Calculated properties

formula, system, method, remark, "O 1s binding energy shift in the initial-state approximation, relative to the O mean in the pristine film [eV]", "O 1s binding energy shift in the initial-state approximation, relative to the same atom without the defect [eV]"
"amorphous multicomponent oxide with In, Ga and Zn cations in a mole ratio of 1:1:2", "O atom (bonded to 1 In, 1 Ga and 2 Zn; 3.06 Å from the defect) at an O vacancy (charge 0; the missing O was bonded to 2 In and 2 Zn; nearest metals Zn at 1.7 Å, In at 2.2 Å, In at 2.6 Å, Zn at 3.0 Å and Ga at 3.1 Å)", r²SCAN, not checked against measurements; a learned potential made the glass; with the core hole its sign may differ, -0.33, -0.15
low-density amorphous InGaZnO₄ (5.24 g/cm³), "O atom (bonded to 1 In, 1 Ga and 1 Zn; 2.68 Å from the defect) at an O vacancy (charge +2; the missing O was bonded to 1 In and 2 Ga; nearest metals Ga at 1.9 Å, Ga at 2.2 Å, In at 2.7 Å, Ga at 3.2 Å and Zn at 3.5 Å)", r²SCAN, "not checked against measurements; a learned potential made the glass; without the cell's charged background, about 0.2 eV higher per unit of positive charge; with the core hole its sign may differ", 0.25, 0.12
"amorphous multicomponent oxide with In, Ga and Zn cations in a mole ratio of 1:1:4", "O atom (bonded to 1 Ga and 3 Zn; 3.16 Å from the defect) at an O vacancy (charge +2; the missing O was bonded to 2 Ga and 1 Zn; nearest metals Zn at 2.6 Å, Ga at 3.0 Å, Zn at 3.1 Å, Ga at 3.1 Å and In at 3.1 Å)", r²SCAN, "not checked against measurements; a learned potential made the glass; includes a lasting rearrangement of the glass; without the cell's charged background, about 0.2 eV higher per unit of positive charge; with the core hole its sign may differ", 0.21, -0.05
"amorphous multicomponent oxide with In, Ga and Zn cations in a mole ratio of 2:1:2", "O atom (bonded to 2 In and 1 Zn; 3.91 Å from the defect) at an O vacancy (charge 0; the missing O was bonded to 1 In, 1 Ga and 1 Zn; nearest metals Zn at 1.7 Å, In at 1.8 Å, Ga at 2.4 Å, Zn at 2.9 Å and In at 3.2 Å)", r²SCAN, not checked against measurements; a learned potential made the glass; with the core hole its sign may differ, -0.27, -0.02
"amorphous multicomponent oxide with In, Ga and Zn cations in a mole ratio of 5:1:6", "O atom (bonded to 1 In and 3 Zn; 3.14 Å from the defect) at interstitial H (charge -1; as H on metal; nearest metals In at 1.8 Å, Zn at 2.2 Å, Zn at 2.5 Å, Zn at 3.2 Å and In at 3.3 Å)", r²SCAN, "not checked against measurements; a learned potential made the glass; usually not the lowest form at this charge; without the cell's charged background, about 0.2 eV higher per unit of positive charge; with the core hole its sign may differ", -0.41, -0.15
"amorphous multicomponent oxide with In, Ga and Zn cations in a mole ratio of 3:1:2", "O atom (bonded to 2 In and 2 Zn; 3.76 Å from the defect) at interstitial H (charge +1; as a hydroxyl; nearest metals In at 2.6 Å, In at 2.7 Å, Ga at 2.9 Å, In at 3.0 Å and Ga at 3.1 Å)", r²SCAN, "not checked against measurements; a learned potential made the glass; without the cell's charged background, about 0.2 eV higher per unit of positive charge; with the core hole its sign may differ", 0.66, 0.08
amorphous In-Ga oxide (In:Ga = 1:5), "O atom (bonded to 3 Ga; 3.35 Å from the defect) at an O vacancy holding one H (charge +1; as H on metal; the missing O was bonded to 3 Ga; nearest metals Ga at 1.8 Å, Ga at 2.2 Å, Ga at 2.3 Å, Ga at 2.8 Å and Ga at 3.4 Å)", r²SCAN, "not checked against measurements; a learned potential made the glass; without the cell's charged background, about 0.2 eV higher per unit of positive charge; with the core hole its sign may differ", 0.01, 0.00
"amorphous multicomponent oxide with In, Ga and Zn cations in a mole ratio of 2:2:1", "O atom (bonded to 3 Ga; 3.59 Å from the defect) at interstitial H (charge -1; as a hydroxyl; nearest metals Zn at 2.5 Å, Ga at 2.5 Å, In at 2.7 Å, Ga at 2.8 Å and Ga at 2.8 Å)", r²SCAN, "not checked against measurements; a learned potential made the glass; metals trap two of the electrons, and in HSE06 such forms are almost never as stable as charge +1; without the cell's charged background, about 0.2 eV higher per unit of positive charge; with the core hole its sign may differ", 0.59, 0.02
"amorphous multicomponent oxide with In, Ga and Zn cations in a mole ratio of 10:1:1", "O atom (bonded to 3 In; 3.47 Å from the defect) at an O vacancy (charge +2; the missing O was bonded to 3 In; nearest metals In at 1.9 Å, In at 2.2 Å, In at 2.6 Å, In at 3.5 Å and In at 3.7 Å)", r²SCAN, "not checked against measurements; a learned potential made the glass; the structure isn't a minimum in HSE06; includes a lasting rearrangement of the glass; without the cell's charged background, about 0.2 eV higher per unit of positive charge; with the core hole its sign may differ", -0.39, 0.12
"amorphous multicomponent oxide with In, Ga and Zn cations in a mole ratio of 2:1:1", "O atom (bonded to 2 In and 1 Ga; 3.46 Å from the defect) at an O vacancy (charge 0; the missing O was bonded to 2 In and 1 Ga; nearest metals Ga at 1.6 Å, In at 1.7 Å, In at 2.2 Å, Zn at 3.8 Å and In at 3.9 Å)", r²SCAN, not checked against measurements; a learned potential made the glass; with the core hole its sign may differ, 0.04, -0.05
"amorphous multicomponent oxide with In, Ga and Zn cations in a mole ratio of 4:1:1", "O atom (bonded to 2 In and 1 Ga; 3.46 Å from the defect) at interstitial H (charge +1; as a hydroxyl; nearest metals Zn at 2.5 Å, In at 2.6 Å, Ga at 2.6 Å, In at 2.7 Å and In at 3.0 Å)", r²SCAN, "not checked against measurements; a learned potential made the glass; without the cell's charged background, about 0.2 eV higher per unit of positive charge; with the core hole its sign may differ", -0.49, -0.08
In-Ga-O in the amorphous phase (In:Ga at. ratio 1:1), "O atom (bonded to 1 In and 2 Ga; 3.58 Å from the defect) at interstitial H (charge +1; as a hydroxyl; nearest metals In at 2.7 Å, In at 2.7 Å, Ga at 2.8 Å, In at 2.8 Å and In at 2.9 Å)", r²SCAN, "not checked against measurements; a learned potential made the glass; includes a lasting rearrangement of the glass; without the cell's charged background, about 0.2 eV higher per unit of positive charge; with the core hole its sign may differ", 0.05, 0.03
"amorphous multicomponent oxide with In, Ga and Zn cations in a mole ratio of 1:3:6", "O atom (bonded to 4 Zn; 2.88 Å from the defect) at an O vacancy holding two H (charge 0; as two H on metals; the missing O was bonded to 1 In, 1 Ga and 2 Zn; nearest metals Ga at 1.8 Å, Zn at 1.8 Å, Zn at 2.5 Å, In at 2.9 Å and Zn at 3.5 Å)", r²SCAN, not checked against measurements; a learned potential made the glass; includes a lasting rearrangement of the glass; with the core hole its sign may differ, 0.48, 0.31
"amorphous multicomponent oxide with In, Ga and Zn cations in a mole ratio of 1:4:1", "O atom (bonded to 1 In and 2 Ga; 2.85 Å from the defect) at an O vacancy holding one H (charge +1; as H on metal; the missing O was bonded to 1 In and 2 Ga; nearest metals Ga at 1.9 Å, In at 2.5 Å, Ga at 2.9 Å, Ga at 2.9 Å and Ga at 3.3 Å)", r²SCAN, "not checked against measurements; a learned potential made the glass; without the cell's charged background, about 0.2 eV higher per unit of positive charge; with the core hole its sign may differ", -0.27, 0.18
amorphous form of Ga₂O₃, "O atom (bonded to 3 Ga; 3.77 Å from the defect) at an O vacancy holding one H (charge +1; as H on metal; the missing O was bonded to 3 Ga; nearest metals Ga at 1.8 Å, Ga at 2.0 Å, Ga at 2.9 Å, Ga at 3.0 Å and Ga at 3.4 Å)", r²SCAN, "not checked against measurements; a learned potential made the glass; without the cell's charged background, about 0.2 eV higher per unit of positive charge; with the core hole its sign may differ", -0.22, 0.00
"amorphous multicomponent oxide with In, Ga and Zn cations in a mole ratio of 1:3:2", "O atom (bonded to 3 Ga; 3.08 Å from the defect) at an O vacancy (charge 0; the missing O was bonded to 1 In, 1 Ga and 1 Zn; nearest metals Zn at 1.7 Å, In at 2.0 Å, Ga at 2.6 Å, Zn at 3.2 Å and Ga at 3.6 Å)", r²SCAN, not checked against measurements; a learned potential made the glass; with the core hole its sign may differ, 0.74, 0.24
"amorphous multicomponent oxide with In, Ga and Zn cations in a mole ratio of 1:2:1", "O atom (bonded to 2 In, 1 Ga and 1 Zn; 2.93 Å from the defect) at an O vacancy (charge 0; the missing O was bonded to 1 In, 1 Ga and 1 Zn; nearest metals Ga at 1.6 Å, Zn at 1.8 Å, In at 2.0 Å, Zn at 3.4 Å and Ga at 3.5 Å)", r²SCAN, not checked against measurements; a learned potential made the glass; with the core hole its sign may differ, 0.41, 0.11
"amorphous multicomponent oxide with In, Ga and Zn cations in a mole ratio of 5:1:3", "O atom (bonded to 2 In and 2 Zn; to 3 In and 2 Zn without the defect; 2.65 Å from the defect) at an O vacancy holding one H (charge +1; as H on metal; the missing O was bonded to 3 In and 1 Zn; nearest metals In at 2.0 Å, In at 2.4 Å, In at 2.5 Å, Zn at 2.9 Å and In at 3.4 Å)", r²SCAN, "not checked against measurements; a learned potential made the glass; the structure isn't a minimum in HSE06; without the cell's charged background, about 0.2 eV higher per unit of positive charge; with the core hole its sign may differ", 0.11, 0.28
"amorphous multicomponent oxide with In, Ga and Zn cations in a mole ratio of 4:2:3", "O atom (bonded to 1 In and 2 Ga; 2.03 Å from the defect) at interstitial H (charge -1; as a hydroxyl; nearest metals Zn at 2.6 Å, In at 2.6 Å, In at 2.7 Å, Ga at 2.8 Å and Ga at 3.1 Å)", r²SCAN, "not checked against measurements; a learned potential made the glass; it may ionize in a larger cell; metals trap two of the electrons, and in HSE06 such forms are almost never as stable as charge +1; without the cell's charged background, about 0.2 eV higher per unit of positive charge; with the core hole its sign may differ", 0.42, 0.22
amorphous In-Zn oxide (In:Zn = 1:1), "O atom (bonded to 2 In and 2 Zn; to 3 In and 1 Zn without the defect; 2.50 Å from the defect) at an O vacancy (charge 0; the missing O was bonded to 2 In and 1 Zn; nearest metals Zn at 1.7 Å, In at 1.7 Å, In at 2.1 Å, In at 3.2 Å and In at 3.4 Å)", r²SCAN, not checked against measurements; a learned potential made the glass; with the core hole its sign may differ, 0.15, 0.17
Ga-Zn-O in the amorphous phase (Ga:Zn at. ratio 2:1), "O atom (bonded to 3 Ga and 1 Zn; 3.63 Å from the defect) at interstitial H (charge +1; as a hydroxyl; nearest metals Zn at 2.2 Å, Zn at 2.4 Å, Zn at 2.5 Å, Ga at 2.7 Å and Zn at 2.9 Å)", r²SCAN, "not checked against measurements; a learned potential made the glass; without the cell's charged background, about 0.2 eV higher per unit of positive charge; with the core hole its sign may differ", 0.20, 0.13
In-Ga-O in the amorphous phase (In:Ga at. ratio 1:2), "O atom (bonded to 3 Ga; 2.87 Å from the defect) (the lower in shift of 2 such) at an O vacancy (charge 0; the missing O was bonded to 2 In and 1 Ga; nearest metals Ga at 1.6 Å, In at 1.9 Å, In at 2.4 Å, Ga at 3.0 Å and Ga at 3.4 Å)", r²SCAN, not checked against measurements; a learned potential made the glass; with the core hole its sign may differ, 0.07, -0.10
In-Ga-O in the amorphous phase (In:Ga at. ratio 3:1), "O atom (of a hydroxyl; neighbours In at 2.08 Å (which has 5 O), In at 2.19 Å (6 O); H at 0.970 Å; 0.97 Å from the defect) at interstitial H (charge +1; as a hydroxyl; nearest metals In at 2.6 Å, In at 2.6 Å, Ga at 2.8 Å, In at 2.8 Å and In at 3.2 Å)", r²SCAN, "not checked against measurements; a learned potential made the glass; includes a lasting rearrangement of the glass; without the cell's charged background, about 0.2 eV higher per unit of positive charge; with the core hole its sign may differ", 0.90, 0.85
Ga-Zn-O in the amorphous phase (Ga:Zn at. ratio 1:5), "O atom (bonded to 3 Zn; 3.05 Å from the defect) at an O vacancy (charge 0; the missing O was bonded to 4 Zn; nearest metals Zn at 1.5 Å, Zn at 1.7 Å, Zn at 2.0 Å, Zn at 2.1 Å and Zn at 2.8 Å)", r²SCAN, not checked against measurements; a learned potential made the glass; with the core hole its sign may differ, -0.19, 0.03
In-Zn-O in the amorphous phase (In:Zn at. ratio 1:3), "O atom (bonded to 2 In and 2 Zn; 3.13 Å from the defect) at interstitial H (charge -1; as H on metal; nearest metals Zn at 1.8 Å, Zn at 1.9 Å, In at 2.1 Å, Zn at 2.9 Å and Zn at 3.0 Å)", r²SCAN, "not checked against measurements; a learned potential made the glass; usually not the lowest form at this charge; without the cell's charged background, about 0.2 eV higher per unit of positive charge; with the core hole its sign may differ", 0.11, -0.04